Bi₅Na₃Ni₂O₁₈Sr₂ (#8) by r2SCAN+U → theoretical band gap 0.00 eV
Cs3TaS4 (Pnma) by r2SCANh → net moment 0.00 μB/atom
CrCsF₃ (#9) by r2SCAN+rVV10 → energy of formation -2.90 eV/atom
CoB2 (P6/mmm) by DFT-PBE → net moment 0.00 μB/atom